First-principles data

NbMn$_{2}$Ga (Fm-3m) was studied in r²SCAN, where its theoretical density equals 7.557 g/cm3, its mean nearest-neighbour distance equals 2.689 Å, its a-axis length equals 6.210 Å and its ⟨d$_{NN}$⟩ (Nb site, 8-fold coordination) equals 2.689 Å.

CoCuInSb (P2/m) was studied in r²SCAN, where its average DOS within approximately ±0.2 eV of the Fermi level equals 0.483 states/eV per atom.

YIn$_{3}$AlN$_{5}$ (R3m) was studied in optB86b-vdW, where its volume per atom equals 15.2 Å^3/atom.

Mo$_{3}$NbCN$_{2}$ (Imm2) was studied in MS-B86bl, where its average DOS within approximately ±0.2 eV of the Fermi level equals 0.470 states/eV per atom.